When neutral V_Se in NbSnS3Se (space group P3m1) (24 atoms per supercell) is calculated with optB88-vdW, the N(E) within ~0.4 eV of EF is 0.287 states/eV per atom.
We ran rev-vdW-DF2 on a two-dimensional (2D) nanosheet of TiOBr (space group Pmmn) (1 layer thick) and found that its nearest-neighbor distance averaged over all atoms is 2.215 Å, its thickness between the outermost atoms is 5.161 Å, its lattice parameter along the a axis is 3.370 Å and its b-axis lattice constant is 4.048 Å.
When LiGaCl4 (space group C2/m) is calculated with PBE+D3(BJ), the lattice parameter along the a axis is 11.76 Å, the b-axis lattice constant is 3.544 Å, the lattice parameter c is 6.126 Å, the volumetric mass density is 2.898 g/cm^3, the nearest-neighbor distance averaged over all atoms is 2.388 Å and the angle β between the conventional lattice vectors a and c is 101.4 deg.
We ran PBEsol on Hf_Ti in Zr3Ti2Si3 (space group P63/mcm) (Hf doping level: 12.5%) and found that its N(E) within ~0.4 eV of EF is 0.574 states/eV per atom.
When P substituting for Ge (site 7 of 15) in Ge15Si (space group Pm) (3.33% P) is calculated with PBE, the lattice parameter along the a axis is 7.046 Å, the b-axis lattice constant is 4.070 Å, the lattice parameter c is 13.22 Å, the mean distance between the dopant and its 4 nearest neighbours is 2.474 Å and the ΔV/V (per-atom volumes) is -0.107 %.
We ran PET-MAD-S 1.6 (machine-learned potential) on a (110)-oriented ordered Ta0.5Nb0.5Ru surface (space group P4/mmm) (thickness t = 6.4 Å) and found that its surface energy γ is 2.7 J/m^2.
We ran r2SCAN on Sb_Sn in Cd3SnTe4 (space group P4/mmm) (substituted fraction x = 1/4) (remark: doubtful) and found that its N(E) within ~0.4 eV of EF is 0.154 states/eV per atom.
When a two-dimensional (2D) nanosheet of PbGeCTe (space group R3m) (3 ML) is calculated with rev-vdW-DF2 (remark: doubtful), the work function Φ is 3.5 eV.
We ran PBEsol on AgMg2GaS4 (space group Pmn21) and found that its electron effective mass m* is 0.21 m0.
When Cl_S in a sheet of MoS2 (substituted fraction x = 1/24) is calculated with GFN1-xTB (tight binding), the theoretical maximum gap around the Fermi energy is 1.029 eV and the theoretical energy of the lowest unoccupied state relative to the highest occupied state is 0.000 eV.
When Ga_Si (site 4 of 8) in ordered W0.5Mo0.5Si2 (space group P2) (substituted fraction x = 1/24) is calculated with r2SCAN, the substitution energy E_sub is 0.1 eV.
We ran PBEsol on Pt_Rh in YRh2Si2 (space group I4/mmm) (substituted fraction x = 1/10) and found that its substitution energy E_sub is 0.1 eV.